Computed values

| Crystal | Space group | System | Functional | Remark | Result |
|---|---|---|---|---|---|
| monoclinic (P21/c) Hf0.5Zr0.5O2 | - | clamped to the polar phase's (001) plane at +1% biaxial strain, in its own lowest orientation, one quasi-random Hf16Zr16O64 cell | HSE06 on r2SCAN+rVV10 geometries | not checked against measurements | highest filled level relative to the polar Pca21 film's (aligned at the anions) -0.05 eV; lowest empty level relative to the polar Pca21 film's (aligned at the anions) -0.32 eV |
| amorphous phase of In-Ga-Zn-O with 2:1:1 cation stoichiometry | - | Zn atom (bonded to 5 O; to 4 O without the defect; 2.94 Å from the defect) at an O vacancy (charge 0; the missing O was bonded to 2 In and 1 Ga; nearest metals Ga at 1.6 Å, In at 1.9 Å, In at 2.6 Å, Zn at 2.7 Å and Zn at 2.9 Å) | HSE06 on r2SCAN geometries | such values missed their lab check; a learned potential made the glass | quadrupole coupling C_Q of ⁶⁷Zn 14.1 MHz |
| TMS-functionalized α-cristobalite SiO2(101) with 2.4 O-TMS and 2.4 OH per nm² | - | O atom (in C3H6O2; bonded to H and C) of reacted EtCOOH (turned into C4H9O2 (with CH3 from the slab, on Si)), surface concentration Γ = 0.61 nm⁻² | r2SCAN ΔSCF on r2SCAN+rVV10 geometries | its lab check passed, but had no case like this; one of several forms of this termination; other products may be lower | core-level O 1s binding energy (from the vacuum level of the adsorbate-free surface, calibrated to one measured line) 537.63 eV; core-level O 1s binding-energy shift (relative to the substrate's own line) 0.36 eV; initial-state part of the O 1s shift (relative to the substrate's own line) -0.08 eV; final-state (screening) part of the O 1s shift (relative to the substrate's own line) 0.44 eV |
| the reaction MoCp2* → Mo(cyclo[CCHCHCHCH])(Cp)* + H* on Mo(110) | - | - | RPBE//rev-vdW-DF2 | this method puts whole depositions too far uphill | reaction energy (each species adsorbed separately) -0.66 eV |
| gas-phase reaction SiH(CH3)3 → Si(CH3)3 + H | - | - | optB88-vdW//PBE0-D3(BJ) | not checked against measurements | reaction enthalpy at 298 K 384.1 kJ/mol |
| pseudomorphic Os/Pd(100) | - | 2 atomic layers | r2SCAN+rVV10 | the slab's magnetism may be an artefact | work function 5.31 eV; shortest distance from the first layer to substrate Pd 2.78 Å; Bader charge per atom of the first layer 0.17 e; magnitude of the top layer's Hirshfeld spin moment per atom 0.03 μB; top layer's d-band centre relative to the Fermi level -1.68 eV |
| the gas-phase dissociative ionization e⁻ + AlH2(PH3) → AlH(PH3)⁺ + H + 2 e⁻ | - | - | CCSD(T)//ωB97X-D3(BJ) | not checked against measurements | thermochemical threshold energy at 0 K 9.36 eV |
| Ge1 Mg1 Ni1 | #62 | - | r2SCAN + Boltzmann transport | this method missed its lab check | phonon-limited resistivity at 295 K (along a) 31.1 μΩ cm; phonon-limited resistivity at 295 K (along b) 12.6 μΩ cm; phonon-limited resistivity at 295 K (along c) 17.0 μΩ cm; phonon-limited resistivity at 295 K (averaged over directions) 17.6 μΩ cm |
| Ca3 Pb1 | #221 | at the r2SCAN equilibrium geometry | r2SCAN with spin–orbit coupling + Boltzmann transport with a constant relaxation time | the same calculation in r2SCAN missed its lab check on Hall coefficients for a constant mean free path; its Fermi surface is small, so slight doping could change this greatly; it has a gap, or nearly one, in some functional, so may be no metal; the lattice has imaginary phonons at 295 K in one or more functionals | ordinary weak-field Hall coefficient at 295 K (negative if electron-like) -48.3 ×10⁻¹⁰ m³/C |
| amorphous InGaZnO4 with a low mass density of 5.53 g cm⁻³ | - | Zn atom (with a share of the trapped electrons; neighbours O at 2.00, 2.07 and 2.21 Å; nearest metal Zn at 2.49 Å; 4.1 Å from the defect) at interstitial H (charge -1; as a hydroxyl; nearest metals Ga at 2.4 Å, Zn at 2.5 Å, Zn at 2.5 Å, Zn at 2.9 Å and Ga at 3.1 Å) | HSE06 on r2SCAN geometries | such values missed their lab check; a learned potential made the glass; it may ionize in a larger cell; metals trap two of the electrons, and in HSE06 such forms are almost never as stable as charge +1; includes a lasting rearrangement of the glass | quadrupole coupling C_Q of ⁶⁷Zn 21.9 MHz; field-gradient asymmetry η 0.55 |
| freestanding (-101)-oriented monoclinic ZrO2 (P21/c) thin film with a thickness of 8 cation layers | - | pristine surfaces, ε_biaxial = +3% | r2SCAN on r2SCAN+rVV10 geometries | not checked against measurements | surface energy (mean of both faces, relative to the equally strained crystal) 1.30 J/m²; energy relative to the bulk monoclinic (P21/c) phase without strain 444.7 meV per cation; energy of the equally strained crystal that it was cut from relative to the bulk monoclinic (P21/c) phase without strain 63.7 meV per cation; magnitude of the difference between its faces' vacuum levels 0.00 eV |
| adlayer of MoCp on Si-terminated hexagonal MoSi2(10-11) | - | lateral cell area: 1.78 nm² | r2SCAN+rVV10//rev-vdW-DF2 | not checked against measurements; the surface itself rearranges; may be too high, as it was run without spin | mean formation energy per adsorbate (3.4 per nm², against Mo(s), CH4(g) and H2(g)) 4.96 eV; mean formation energy per adsorbate (4.5 per nm², against Mo(s), CH4(g) and H2(g)) 5.67 eV |
| WCl6(ads) → WCl5(ads) + Cl(ads) on Si-terminated tetragonal WSi2(112) | - | - | harmonic transition-state theory on r2SCAN+rVV10//rev-vdW-DF2 | the same calculation in rev-vdW-DF2 missed its lab check on barriers; the barrier may be too low, as DFT didn't follow the whole path | log10 of the forward rate constant in s⁻¹ (200 °C) 12.4; log10 of the forward rate constant in s⁻¹ (300 °C) 12.4; log10 of the forward rate constant in s⁻¹ (400 °C) 12.4; log10 of the backward rate constant in s⁻¹ (300 °C, per site at unit coverages) -1.4; log10 of the reaction probability per collision from the gas (300 °C) 0.0 |
| fluorinated α-phase Al2O3(0001) with 15.3 F per square nanometre | - | ligand transfer F* + HCl → Cl* + HF, which hands Cl to a top Al atom (originally bonded to 3 O and 3 F), A = 1.37 nm² per surface cell | ωB97M-V//r2SCAN+rVV10 | not checked against measurements | adsorption energy before reaction (negative if bound) -0.14 eV; reaction energy (from the separated reactants to the separated products) 1.07 eV; reaction energy (from the separated reactants to the adsorbed products, before desorption) 0.94 eV; desorption energy of the gaseous product 0.12 eV |
| amorphous In-Ga-Zn oxide (In:Ga:Zn = 10:1:1) | - | O atom (neighbours In at 2.08 Å (which has 6 O), In at 2.12 Å (5 O), In at 2.17 Å (5 O)), defect-free, quenched sample 4, 1 eV broadening, energy scale calibrated to ZnO's measured peak | LAK with a full core hole on r2SCAN geometries | not checked against measurements; a learned potential made the glass | peak cross-section of the O K-edge absorption (1st of 5 peaks) 1.06 Mb; peak cross-section of the O K-edge absorption (2nd of 5 peaks) 0.55 Mb; peak cross-section of the O K-edge absorption (3rd of 5 peaks) 0.57 Mb; peak cross-section of the O K-edge absorption (4th of 5 peaks) 0.54 Mb; peak cross-section of the O K-edge absorption (5th of 5 peaks) 0.48 Mb |
| amorphous Si3N4 film surface with NH2 and NH site densities of 4.3 and 4.3 nm⁻², respectively | - | reaction Ru(chd)(CO)3 → Ru(chd)(CO)2* + CO (Ru(chd)(CO)3 = tricarbonyl(1,3-cyclohexadiene)ruthenium) at a full inhibitor layer of butanal (bound by butanal → C4H8O*; 0.9 per nm²), slab cell with a surface area of 1.16 nm² | optB88-vdW//r2SCAN+rVV10 | not checked against measurements; its edge-sharing tetrahedra may be unusually reactive; one patch of a glass that a learned potential made; the slab has a lower form | reaction energy (from the separated reactants to the adsorbed products) -0.05 eV; reaction energy (from the separated reactants to the separated products) 0.23 eV |
| 3C-silicon carbide | #216 | point defect Cu(Si), lowest-energy structure taken separately for each charge | HSE06 | not checked against measurements | relaxation volume (charge 0) 3.4 Å³; slope of the formation energy with tensile biaxial strain in the (001) plane (charge 0) -65 meV/%; slope of the formation energy with tensile strain under uniaxial stress along [110] (charge 0) -34 meV/% |
| amorphous phase of In-Ga-Zn-O with 1:3:6 cation stoichiometry | - | Zn atom (bonded to 4 O at 1.86 to 2.28 Å), pristine, quenched model 1 | LAK on r2SCAN geometries | such values missed their lab check; a learned potential made the glass | quadrupole coupling C_Q of ⁶⁷Zn 45.0 MHz |
| a-Ga-Zn-O (cation ratio Ga:Zn = 2:1) | - | O atom (bonded to 2 Ga and 2 Zn; 3.07 Å from the defect) at interstitial H (charge -1; as H on metal; nearest metals Ga at 1.6 Å, Zn at 1.8 Å, Ga at 2.9 Å, Ga at 3.2 Å and Zn at 3.2 Å) | r2SCAN | not checked against measurements; a learned potential made the glass; usually not the lowest form at this charge; includes a lasting rearrangement of the glass; without the cell's charged background, about 0.2 eV higher per unit of positive charge; with the core hole its sign may differ | initial-state O 1s binding-energy shift (relative to its element's mean in the defect-free film) 0.57 eV; initial-state O 1s binding-energy shift (relative to the same atom without the defect) 0.24 eV |
| breaking of the Si-O bond in a cluster model of SiO2, SiF3-OSi(OH)3, on reaction with H2PO4⁻ in the aqueous phase | - | associative attack at 1 molar etchant, with 3 more water molecules included explicitly | ωB97M-V/C-PCM//B3LYP-D4 | this method missed its lab check; the change with temperature is unreliable | log10 of the Eyring rate per bond in s⁻¹ (80 °C, 1 mol/L of etchant) 6.5; log10 of the Eyring rate per bond in s⁻¹ (160 °C, 1 mol/L of etchant) 7.4 |
| Al(N(CH3)2)2Cl adsorbed on the Al-terminated Al3Ti(110) surface | - | - | rev-vdW-DF2 | this method missed its lab check on binding energies | harmonic free energy of adsorption at 10 Pa (200 °C) -1.24 eV; harmonic free energy of adsorption at 10 Pa (300 °C) -0.92 eV; harmonic free energy of adsorption at 10 Pa (400 °C) -0.61 eV |
| gas-phase reaction RuO4 + HOSiH2OSiH2OH → RuO3(OSiH2OSiH2OH)(OH) | - | second reactant: a molecular model of a pair of neighbouring silanols; surface modeled: silica | PBE0-D3(BJ)//ωB97X-D3(BJ) | not checked against measurements; a proton relay through the neighboring OH wasn't searched, and can be far lower | activation enthalpy at 298 K (from separated reactants, singlet path) 103.5 kJ/mol |
| the gas-phase dissociation Hf(NH2)(NMe2)⁺ → Hf(NH2) + NMe2⁺ | - | - | ωB97M-V//ωB97X-D3(BJ) | not checked against measurements; a ground state's spin is unsure; the ion is taken intact, though it has a lower isomer | dissociation energy at 0 K 6.58 eV |
| Ca1 Zn5 | #191 | at the r2SCAN equilibrium geometry | HSE06 + Boltzmann transport with a constant mean free path | the same calculation in r2SCAN missed its lab check | apparent carrier density from the size of the mean Hall coefficient at 295 K 4.64 ×10²² cm⁻³; Hall mobility at 295 K per nm of mean free path 1.13 cm²/(V s) |
| bare CoSi2(111) slab whose topmost trilayer is Si–Co–Si | - | Al atom (bonded to O and 2 C, and to Co of the surface) of intact adsorbed AlMe2(OiPr), surface concentration Γ = 0.91 nm⁻² | r2SCAN ΔSCF on r2SCAN+rVV10 geometries | its lab check passed, but had no case like this; its calibration, in a metal, may not carry over; at best metastable, as a reacted form is lower | core-level Al 2p3/2 binding energy (from the Fermi level, calibrated to one measured line) 72.47 eV |
| the first intermediate in the aqueous cleavage of the Si-N bond of Si(NHSiH3)2(OH)-NHSiH3 (a cluster model of silicon nitride) by water (helped by F⁻) | - | 3 further explicit waters, etchant at 1 mol/L, associative path; at this point: adduct | B3LYP-D4/C-PCM | - | Si-N distance (bond to the leaving group) 1.781 Å |
| silicon (Si) | - | N(i)–Sn(Si) center, lowest-energy structure taken separately for each charge | HSE06 | - | lowest principal value of the elastic dipole (positive if it expands the crystal) (charge 0) -1.5 eV; middle principal value of the elastic dipole (positive if it expands the crystal) (charge 0) 11.3 eV; highest principal value of the elastic dipole (positive if it expands the crystal) (charge 0) 20.0 eV |
| the gas-phase dissociative electron attachment e⁻ + PH2(iPr) → PH(iPr)⁻ + H | - | - | PBE0-D3(BJ)//ωB97X-D3(BJ) | not checked against measurements | thermochemical threshold energy at 0 K 2.38 eV |
| wurtzite-type GaN with gadolinium substituted on 16.7% of the cation sites | - | uniform switching path through layered-hexagonal, (0001) film, ε_biax = +2%, one quasirandom Ga40Gd8N48 cell | HSE06 on r2SCAN+rVV10 geometries | 4f levels left out | calculated band gap (at the transition state) 2.50 eV |
| gas-phase dissociation HfCpBr⁺ → HfBr + Cp⁺ | - | - | ωB97M-V//ωB97X-D3(BJ) | not checked against measurements | dissociation energy at 0 K 6.47 eV |
| titanium aluminide (TiAl) | #123 | neutral point defect V(Al), Δμ_Al = 0 relative to the pure element | r2SCAN | not checked against measurements; run without spin, though r2SCAN would give the crystal moments | formation energy 3.06 eV |
| PtAl2 | Fm-3m | H trapped at a vacancy of Pt, H next to 2 Al | r2SCAN | - | Bader charge of H -0.90 e; Bader volume of H 10.2 Å³ |